Computed values

crystal & symmetry & system & method & remark & result \\
\hline
polar orthorhombic ZrO2 with Ce substituting for 6.25% of the cations & - & (111) film at -2% biaxial strain, one quasi-random Zr30Ce2O64 cell, uniform polarization reversal through the tetragonal structure & r2SCAN+rVV10 & - & anion switching displacement relative to the cations (mean) 0.586 Å; Z* of an anion averaged over its travel -1.97 e \\
gaseous tBuBr & - & name: tert-butyl bromide & CCSD(T)//ωB97X-D3(BJ) & not checked against measurements & adiabatic ionization energy (AIE) with the cation as a loose complex of fragments 9.63 eV; EA (adiabatic, anion made up of loosely associated fragments) 0.58 eV; vertical detachment energy of the anion (weakly bound fragments) 3.27 eV \\
dissociation of cyclo[C(CH2CH3)(SiI)CHCHCHCH]* into cyclo[C(CH2CH3)(Si)CHCHCHCH]* and I* on the Ni-terminated (100) slab of δ-Ni2Si (b < a < c) & - & - & optB88-vdW//rev-vdW-DF2 & the same calculation in rev-vdW-DF2 missed its lab check; the top lies below the separated reactants or products & forward activation barrier from the adsorbed reactant -0.01 eV \\
monoclinic HfO2 & P2_1/c, #14 & Ti_Hf, in its lowest form at each charge & DD-r2SCAN & not checked against measurements & (0/-1) charge transition level above the VBM 4.09 eV; d(ET − EV)/dp, 0/-1 level 29 meV/GPa; linear pressure coefficient of E_CBM − ε(0/-1) -21 meV/GPa \\
Ta_W in the outermost atomic layer of W(110) & - & - & RPBE on rescaled rev-vdW-DF2 geometries & the same calculation in rev-vdW-DF2 missed its lab check on pure metals & ΔE_sub (Ta from Ta(s), W to W(s)) -0.63 eV; E_seg (vs. equivalent site 4.4 Å deep, negative when this site is preferred) -0.15 eV \\
wurtzite AlN & - & As_N, charge +2, 2 unpaired electrons & r²SCAN & rough, as its electronic state depends on the k-points & on-site IFC of As (softest axis) 11.3 eV/Å²; As self-force constant in the principal direction of intermediate stiffness 12.1 eV/Å²; As self-force constant along the stiffest principal axis 14.3 eV/Å² \\
Co & P6_3/mmc, #194 & Zn substituting for Co at an ⟨a⟩-type edge dislocation on the prismatic plane, Burgers vector 1/3⟨11-20⟩, line along [0001], glide plane (1-100), one defect per 8.2 Å of line & RPBE & - & shortest interatomic distance to Zn at the core 2.49 Å; Loewdin partial charge of the zinc atom at the dislocation core 0.85 e; Hirshfeld moment on the Zn atom at the dislocation core 0.08 Bohr magnetons; lowest-energy site to core center distance 1.4 Å; excess Voronoi cell volume at its preferred segregation site in the solute-free core 18.3 % \\
disordered RuO2/Ru(0001) with 3.8 OH nm⁻², a stand-in for ruthenium's native oxide & - & reaction aniline → NHPh* + H* (by N-H scission), 1.57 nm² cell & r2SCAN+rVV10 & this method missed its lab check on barriers; one patch of a glass that a learned potential made & transition-state energy relative to the adsorbed state 1.21 eV; saddle-point energy relative to the isolated reactants -0.68 eV \\
gaseous MoCl3(PMe3)2 & - & name: trichlorobis(trimethylphosphine)molybdenum & binary-encounter-Bethe (BEB) theory on Hartree-Fock orbitals with an ωB97M-V threshold & not checked against measurements; Hartree-Fock's electronic state may differ from DFT's & Maxwellian-averaged ionization rate coefficient at an electron temperature of 2 eV 1.1e-15 m³/s; Maxwellian-averaged ionization rate coefficient at an electron temperature of 3 eV 8.3e-15 m³/s; Maxwellian-averaged ionization rate coefficient at an electron temperature of 5 eV 5.2e-14 m³/s; Maxwellian-averaged ionization rate coefficient at an electron temperature of 10 eV 2.7e-13 m³/s \\
Σ65 (740)[001] symmetric tilt grain boundary in fcc Cu & - & - & GGA-PBEsol & the same calculation in r2SCAN missed its lab check & GB energy 1.005 J/m2 \\
Cl at the Σ9 (221)[1-10] symmetric tilt grain boundary in fcc Ir & - & substituting for Ir, 4.51 solute atoms per nm² & r2SCAN + Landauer transport & this method missed its lab check on pure metals' clean boundaries; the solute changed the boundary's structure; may not be converged & segregation-induced change in GB specific resistance 0.126 fΩ m²; RA 0.760 fΩ m²; ⟨R⟩, average electron reflection probability 59.8 %; Landauer conductance divided by cross-sectional area 0.7867 ×10¹⁵ S/m² \\
gaseous WF2(OH)⁺ & - & singlet, cation of: difluoro(hydroxo)tungsten & PBE0-D3(BJ)//ωB97X-D3(BJ) & a ground state's spin is unsure & singlet–triplet splitting ΔEST (triplet minus singlet, no ZPE) -0.03 eV \\